CaSnGe (Cmcm, No. 63) was studied in r2SCAN, where its unscreened Drude plasma frequency ħω_p equals 5.29 eV, its smallest principal Drude plasma energy ħω_p equals 3.90 eV, its lowest plasmon energy equals 13.15 eV, its LSPR quality factor −ε′/ε″ (λ = 633 nm) equals 0.56, its solar absorptance of an opaque sample equals 35 % and its VLT (10 nm film) equals 30 %.